DFT results

The etch step (*O)3SiF + HF(g) + NH3(g) → (*O)2SiF2 + *OH + NH3(g) (HF breaking the Si-O back bond, with NH3 as the proton's relay) on α-cristobalite SiO<sub>2</sub>(101) with a surface F concentration of 4.9 × 10¹⁴ atoms/cm² (1.63 nm² surface cell) was studied in r²SCAN+rVV10 (remark: the saddle covers only a later part of the step; charges from the smooth valence density), where its Bader charge of the reacting O atom at the transition state equals -1.53 e, its Bader charge of the reacting Si atom at the transition state equals 3.27 e, its Bader charge of the reacting F atom at the transition state equals -0.84 e and its Bader charge of the reacting N atom at the transition state equals -1.28 e.
The reaction Ti-O + H2O → Ti-OH + H-O of one molecule with one Ti-O bond in amorphous-phase TiO<sub>2</sub> (attack at the Ti of one TiO5 unit, 1.82 Å bond picked for low final-state energy, leaving O shared by 2 Ti with a bridging angle of 146°) was studied in r²SCAN+rVV10 (remark: a learned potential made the glass; other bonds change too; the attacked bond doesn't fully break), where its zero-point correction to the transition-state energy (relative to the free gas and the empty glass) equals 0.04 eV and its zero-point correction to the reaction energy (from the free gas and the empty glass) equals 0.13 eV.